Calculated properties

reaction Co(Me-amd)2* → Co(CH3NC(CH3)NCH2)(Me-amd)* + H* on Co/Si-terminated CoSi(100) precovered with 3.8 I per nm², 1.56 nm² cell, Me-amd: N,N'-dimethylacetamidinate / harmonic transition-state theory on r²SCAN+rVV10//rev-vdW-DF2 (remark: the same calculation in rev-vdW-DF2 missed its lab check on clean surfaces' barriers; the barrier may be far too high, as the path may not begin at the reactant's lowest pose; the search may have missed a lower arrangement of the layer; any barrier to entering the layer is left out; the slab's lower magnetic state isn't used; may be too fast, as any rise to the separated fragments isn't counted; may be bound too weakly, as this method favours another spin) / common logarithm of the reaction probability per surface collision from the gas phase at 300 °C, layer blocking not included 0.0
gas-phase dissociative ionization e⁻ + La(NMe2)2(OH) → La(NMe2)2⁺ + OH + 2 e⁻ / ωB97M-V//ωB97X-D3(BJ) (remark: not checked against measurements) / minimum energy thermochemically required for the reaction at 0 K 9.81 eV
zinc-blende BN, point defect Co_B, charge 0, spin 1, about Cs symmetry, nucleus: N with 3 B at 1.51 to 1.55 Å and 1 Co at 1.78 Å, 1.78 Å from the atom with the most spin, mean of 2 alike / HSE06 / ¹⁴N HFC principal value A_ii (lowest in magnitude) -0.28 MHz / ¹⁴N A-tensor eigenvalue of intermediate magnitude 1.90 MHz / principal ¹⁴N hyperfine coupling constant of largest magnitude 7.16 MHz / core polarisation term of the ¹⁴N isotropic HFCC -1.59 MHz
reaction SiH3Cl* → SiH2Cl* + H* on Si-terminated IrSi(011) (axes b < a < c) precovered with 4.4 PF3 per nm², 1.57 nm² cell / rev-vdW-DF2 (remark: this method missed its lab check on clean surfaces' barriers; any barrier to entering the layer is left out) / energy of the activated complex relative to the reactant in the gas phase -0.09 eV
the gas-phase ligand exchange TaHF4 + BH3 → TaH2F3 + BH2F / collision-limit rate theory on r²SCAN-D4//ωB97X-D3(BJ) (remark: not checked against measurements; no saddle was found, and the real rate may be far lower; the pair may be trapped as a complex) / base-10 logarithm of an upper limit to the limiting high-pressure rate constant k_∞ in cm³ molecule⁻¹ s⁻¹ at 100 °C -14.6 / base-10 logarithm of an upper limit to the limiting high-pressure rate constant k_∞ in cm³ molecule⁻¹ s⁻¹ at 200 °C -13.3 / base-10 logarithm of an upper limit to the limiting high-pressure rate constant k_∞ in cm³ molecule⁻¹ s⁻¹ at 300 °C -12.5 / base-10 logarithm of an upper limit to the limiting high-pressure rate constant k_∞ in cm³ molecule⁻¹ s⁻¹ at 400 °C -11.9
4H-SiC in P63mc, no. 186, V_Si–H_i complex, on the hexagonal site of Si, net spin 1 μB at charge 0 and 2 μB at charge -1 / HISS (remark: may be a broken-symmetry spin state; the spin is unsure; such barriers missed their lab check, and real ones can be far lower) / ΔE_b for e⁻ capture (Marcus), initial charge state 0 1.27 eV / classical barrier for hole capture at charge state -1 (configuration-coordinate diagram) 1.50 eV / Marcus-theory energy barrier to hole capture, initial charge -1 1.75 eV
p(2×2)-O on Ir(111) at a quarter monolayer in fcc hollows, gain peak (mostly the bend of CH bonded to two C and Ru; the lower in wavenumber of 2 such) in the infrared difference spectrum (after less before, reacting groups only, field normal to the surface, 20 cm-1 line width) of the step Ru(EtCp)2 → C14H17Ru* + H* (Ru(EtCp)2 dissociates at a C-H bond of an ethyl's CH3), 1.0 nm² cell / r²SCAN+rVV10 (remark: not checked against measurements; the product may have lower forms) / increase in I_IR per cell, reported as one line of the same peak amplitude 1.4 km/mol
amorphous Ga-Zn oxide (Ga:Zn = 1:5), O atom (bonded to 2 Ga and 1 Zn; 3.48 Å from the defect) at interstitial H (charge +1; as a hydroxyl; nearest metals Zn at 2.3 Å, Zn at 2.4 Å, Zn at 2.4 Å, Ga at 2.6 Å and Zn at 3.1 Å) / r²SCAN (remark: such values missed their lab check; a learned potential made the glass; includes a lasting rearrangement of the glass) / ¹⁷O quadrupole coupling C_Q (eQV_zz/h) 4.80 MHz / asymmetry parameter of the nuclear quadrupole interaction 0.63
water attack on SiH(GeH3)(OH)–H (molecular model of SiGe) with Si–H bond scission in the aqueous phase, 3 further explicit waters, in pure water, associative path / DLPNO-CCSD(T)/CBS//B3LYP-D4 plus ωB97M-V/SMD solvation (remark: this method missed its lab check) / largest free energy barrier at 25 °C measured from the reactants or any preceding minimum 116.6 kJ mol⁻¹ / lg(k/s⁻¹) per bond from Eyring theory in pure H2O at 25 °C -7.6
a-InGaZnO (In:Ga:Zn = 2:1:2), O atom (bonded to 3 In and 1 Ga; to 2 In and 1 Ga without the defect; 3.38 Å from the defect) at an O vacancy with one H 2.1 Å away (charge -1; as H on metal; the missing O was bonded to 3 In and 1 Zn; the metals nearest to the vacant site are Zn at 1.7 Å, In at 1.7 Å, In at 2.1 Å, In at 2.6 Å and Zn at 3.6 Å) / LAK on r²SCAN geometries (remark: such values missed their lab check; a learned potential made the glass; it may ionize in a larger cell; metals trap two of the electrons, and in HSE06 such forms are almost never as stable as charge +1) / ¹⁷O quadrupole coupling C_Q (eQV_zz/h) 2.50 MHz
orthorhombic (Pca2_1) Hf0.5Zr0.5O2(001) ferroelectric capacitor with W(110) electrodes at zero bias, 8 cation planes thick, ordered alloy, bcc W strained to fit the film, abrupt single-domain model, polarization counted from cubic fluorite, with Ru in place of the metal of the electrode's first plane at its top interface, polarized away from the top interface, planes counted from the interface that the polarization points away from / r²SCAN+rVV10 (remark: not checked against measurements) / mean Bader charge per cation in cation plane 7 2.66 e / mean Bader charge per cation in cation plane 8 2.30 e
CH3OH* → CH3* + OH* on the Rh(211) surface with 1.7 (Cp) nm⁻² preadsorbed, 1.78 nm² cell / RPBE//rev-vdW-DF2 (remark: not checked against measurements; the search may have missed a lower arrangement of the layer) / reaction energy with each species adsorbed separately -0.92 eV
aluminum diffusion along the (001) Σ5 twist boundary in fcc Cu / r²SCAN (remark: this method missed its lab check; may depend on the cell's width) / Q along [-130] (formation + migration) 0.89 eV / minimum activation energy over directions, referenced to bulk diffusion -0.99 eV / lowest grain-boundary diffusion activation energy relative to bulk, including the segregation energy -1.08 eV
In2O3 (Ia-3) with Te on 3.12% of the In sites (9.5×10²⁰ cm⁻³), periodic array of neutral dopants, site beside 6 O, at the undoped r2SCAN lattice, site symmetry 3, no spin-orbit coupling / HSE06 on r²SCAN geometries (remark: not checked against measurements; another form is close in energy, and other methods may prefer it) / ε_F − ε_c 0.966 eV
the reaction AlH(CH3)2* → Al(CH3)2* + H* on Al/Sc-terminated Al3Sc(111) precovered with 2.5 Me-amd per nm², 2.03 nm² cell, Me-amd: N,N'-dimethylacetamidinate / harmonic transition-state theory on rev-vdW-DF2 (remark: this method missed its lab check on clean surfaces' barriers) / log10(k_1/s⁻¹), forward step, T = 200 °C 12.6 / log10(k_1/s⁻¹), forward step, T = 300 °C 12.7 / log10(k_1/s⁻¹), forward step, T = 400 °C 12.7 / log10 k_b (s⁻¹ per site, unit coverages) at 300 °C 10.1 / common logarithm of the reaction probability per surface collision from the gas phase at 300 °C, layer blocking not included 0.0
the reaction NiCp(NO)* → Ni(NO)* + (Cp)* on Ni/Si-terminated NiSi(111) precovered with 2.6 Si per nm², 1.16 nm² cell / optB88-vdW//rev-vdW-DF2 (remark: the same calculation in rev-vdW-DF2 missed its lab check on clean surfaces' barriers; an adsorbed state may be short-lived; the path may rise further; only an estimate, as no saddle converged) / activation energy (E_a) relative to the adsorbed reactant state 0.94 eV